Simulation summary

gaseous OsI4, name: osmium tetraiodide
functional: B2GP-PLYP-D3(BJ)//ωB97X-D3(BJ)
remark: not checked against measurements
vertical ionisation energy (VIE): 7.67 eV
EA (adiabatic): 2.83 eV

Si2=N• dangling bond near the Si₂N₂O/Si(001) interface, 4.6 Å into the amorphous Si2N2O from interface 1, total charge 0, reaction: N• + H2 → N-H + H
functional: r2SCAN+rVV10 + transition-state theory with a kT/h prefactor
remark: one path at one site in one model; not checked against measurements
log10(k_reverse [s⁻¹]) at 125 °C, incl. ZPE: 8.2
log10(k_reverse [s⁻¹]) at 400 °C, incl. ZPE: 10.4

amorphous Ga-Zn oxide (Ga:Zn = 1:1), Zn atom (bonded to 5 O at 1.94 to 2.19 Å), defect-free, quenched sample 2
functional: LAK on r2SCAN geometries
remark: such values missed their lab check; a learned potential made the glass
C_Q (e²qQ/h) of ⁶⁷Zn: 9.3 MHz

a single Cu adatom on one layer of pseudomorphic Ni on Cu(111)
functional: RPBE
remark: not checked against measurements; the added element's arrangement is assumed
activation energy for adatom hopping along the easiest direction: 0.055 eV

magnesium-doped ZrO₂ in the polar Pca2_1 phase, Mg on 3.12% of cation sites with compensating V_O on 1.56% of O sites, (111) film at -3% biaxial strain, one quasi-random Zr31MgO63 cell, single domain, axis 1 the long one and 3 along the polarization as counted from fluorite
functional: r2SCAN+rVV10
remark: not checked against measurements
C44: 84 GPa
C55: 90 GPa
C66: 123 GPa

cubic titanium(III) nitride (Fm3̄m), Li impurity, rich limits set by the pure elements or spontaneous vacancies, ignoring other compounds
functional: optB86b-vdW on r2SCAN geometries
remark: not checked against measurements
Q_int (equilibrium, Ti-rich, from the most stable site): 5.13 eV
Q_int (equilibrium, N-rich, from the most stable site): 7.65 eV

H₂ adsorbed on the Si-terminated CoSi₂(111) surface
functional: RPBE//rev-vdW-DF2
remark: the same calculation in rev-vdW-DF2 missed its lab check
adsorption energy, with more negative values meaning stronger binding: 0.01 eV

lone Co ad-atom on Mo(110)
functional: transition-state theory on RPBE with r2SCAN+rVV10's prefactor
remark: the same calculation in r2SCAN+rVV10 missed its lab check on barriers; functionals disagree on its spin
k_hop per path along the easiest direction (T = 25 °C): 88000 s⁻¹
k_hop per path along the easiest direction (T = 100 °C): 2.8e+06 s⁻¹
k_hop per path along the easiest direction (T = 250 °C): 1.4e+08 s⁻¹
k_hop per path along the easiest direction (T = 400 °C): 1.3e+09 s⁻¹

Ru monomer at a close-packed step on Ta(110)
functional: DFT-PBEsol
d(Ta)_min at the bottom of the step: 2.38 Å
Bader charge at the step's foot: -0.99 e
magnitude of the Hirshfeld spin moment at the step's foot: 0.00 Bohr magnetons

amorphous multicomponent oxide with In, Ga and Zn cations in a mole ratio of 2:1:1, O atom (bonded to 1 In and 2 Ga at 1.82 to 2.19 Å), defect-free, quenched sample 4
functional: LAK on r2SCAN geometries
remark: such values missed their lab check; a learned potential made the glass
C_Q (e²qQ/h) of ¹⁷O: 3.91 MHz

amorphous InGaZnO4, O atom (bonded to 3 In; 3.04 Å from the defect) at an O vacancy holding one H (charge +1; as H on metal; the missing O was bonded to 2 In and 1 Ga; nearest metals Ga at 1.9 Å, In at 2.1 Å, In at 2.7 Å, In at 3.5 Å and In at 3.6 Å)
functional: DFT-r2SCAN
remark: such values missed their lab check; a learned potential made the glass
C_Q (e²qQ/h) of ¹⁷O: 5.78 MHz
electric-field-gradient (EFG) asymmetry η: 0.65

elementary step *NO → *N + *O on Rh(211)
functional: RPBE//rev-vdW-DF2
forward barrier E_a,fwd, referenced to the adsorbed reactant: 1.02 eV

Si (Fd-3m) substitutionally doped with 1.5×10²¹ cm⁻³ B (3.12 at.%), periodic array of neutral dopants, at the undoped r2SCAN lattice, no spin-orbit coupling
functional: HSE06 on r2SCAN geometries
remark: this method missed its lab check
plasma effective mass of holes (undoped host, rigid bands, same carrier density): 0.394 m0
unscreened ħω_p (undoped host, rigid bands, same hole concentration): 2.33 eV

amorphous SiO2 with 4.1 Si-CH3 per nm², etch step (*O)3Si(CH3) + H2O(g) → (*O)2Si(CH3)(OH) + *OH (H2O breaking the Si-O back bond), at the Si that starts bonded to O at 1.61, O at 1.64, O at 1.66 and C at 1.84 Å, whose 1.66 Å bond breaks, 1.45 nm² cell
functional: rev-vdW-DF2//r2SCAN+rVV10
remark: r2SCAN+rVV10 missed its lab check on barriers; may include the release of crowding strain; one patch of a glass that a learned potential made; one site of one small amorphous model
activation barrier relative to the adsorbed reactants: 1.49 eV
relative TS energy (separated reactants = 0): 1.09 eV
E_a,rev: 2.16 eV

CH₃CH(CH₃)NCH₂ on the mixed aluminum/cobalt-terminated CoAl (110) surface
functional: rev-vdW-DF2
maximum C–N bond distance in the adsorbate: 1.49 Å
longest C-C bond length in the adsorbate: 1.53 Å

Al₂O₃/In-terminated InAs(001), O atom (bonded to 1 Al at 1.80 Å and 2 In at 2.05 to 2.13 Å; 0.2 Å into the InAs from the interface) in a stack
functional: r2SCAN ΔSCF on HSE06 geometries
remark: atoms' shifts narrowly missed their lab check; one small model of the interface; includes this model's interface dipole
ΔBE(O 1s) vs. the amorphous Al₂O₃ interior mean: -1.33 eV

gaseous InMe(NHMe), name: methyl(methylamido)indium
functional: ωB97X-D3(BJ)
q_Hirshfeld(In): 0.41 e
Hirshfeld charge of the methyl ligand: -0.17 e
Hirshfeld charge on the methylamido ligand: -0.25 e
Hirshfeld spin population on the In atom: 0.72
Hirshfeld spin population of the methyl group: 0.20
Hirshfeld spin population on the methylamido ligand: 0.08

indium- and molybdenum-doped TiO₂ anatase (2 In and 1 Mo in place of titanium in 8 formula units), lowest arrangement found, stress-free, space group P1, the ideal anatase cell's axes a ≤ b, single domain at 0 K and fixed strain
functional: r2SCAN+rVV10 with PBEsol's Born charges and ε∞
remark: this method missed its lab check; the cell is polar, so this may be a frozen ferroelectric's response
min. principal dielectric constant (static): 19.4
intermediate principal static dielectric constant: 34.3
maximum principal static relative permittivity: 67.7

gas-phase reaction BH2(tBu) → BH3 + Me2C=CH2
functional: ωB97M-V//PBE0-D3(BJ)
remark: this method missed its lab check; the saddle lies below the separated products
single-step barrier height in enthalpy at 298 K: 71.5 kJ/mol
single-step barrier height in Gibbs free energy at 298 K and 1 bar: 76 kJ/mol
single-step barrier height in Gibbs free energy at 500 K and 1 bar: 79 kJ/mol
single-step barrier height in Gibbs free energy at 700 K and 1 bar: 83 kJ/mol

zinc-blende GaAs (F-43m), Si on Ga's site, charge +1, no free-carrier scattering, 1e20 defects/cm³
functional: HSE06 (partly with r2SCAN force constants) + T-matrix and Boltzmann transport
remark: the same calculation in r2SCAN missed its lab check on dopants that give free carriers; the defect's scattering is probably a little low
lattice contribution to thermal conductivity at room temperature including boundary scattering with L_b = 20 nm: 6.51 W/(m·K)
lattice contribution to thermal conductivity at room temperature including boundary scattering with L_b = 100 nm: 14.0 W/(m·K)
lattice contribution to thermal conductivity at room temperature including boundary scattering with L_b = 1000 nm: 26.4 W/(m·K)

gas-phase ion-pair formation e⁻ + IrCp(CO)(PH3) → IrCp(CO)⁻ + PH3⁺ + e⁻
functional: ωB97M-V//ωB97X-D3(BJ)
remark: not checked against measurements
thermodynamic threshold energy at 0 K: 10.73 eV

gas-phase dissociative electron attachment e⁻ + Mo(CNMe) → Mo⁻ + CNMe, CNMe: methyl isocyanide
functional: PBE0-D3(BJ)//ωB97X-D3(BJ)
remark: not checked against measurements; a ground state's spin is unsure
thermodynamic threshold energy at 0 K: 0.45 eV

baddeleyite-type hafnium(IV) oxide, sulfur-nitrogen pair (S_{O}–Nᵢ), charge -3, on the O site with 3 Hf at 2.04 to 2.14 Å, atom: Hf with 5 O at 2.04 to 2.46 Å, 1 N at 2.06 Å and 1 S at 2.51 Å, 2.1 Å from the defect
functional: r2SCAN ΔSCF
remark: such values missed their lab check, which had only other elements; the frozen core may make Hf's shifts 10 to 20% too large
Hf 4f core-level binding energy shift from the defect-free crystal: -1.24 eV
initial-state contribution to the Hf 4f core-level shift relative to the perfect crystal: -0.99 eV
ΔE_B(Hf 4f) due to final-state effects (vs. the pristine host): -0.25 eV

first transition state in the aqueous cleavage of the Si-N bond of Si(OH)2F-NHSiH3 (a cluster model of silicon nitride) by F⁻, 3 further explicit waters, etchant at 1 mol/L, associative path; at this point: Si-F forms
functional: ωB97M-V/SMD//B3LYP-D4
Si(central)–N(leaving) Wiberg index: 0.78
IAO atomic charge at the Si centre: 1.92 e
IAO partial charge of the leaving nitrogen atom: -1.20 e
WBI of the forming Si–F bond: 0.14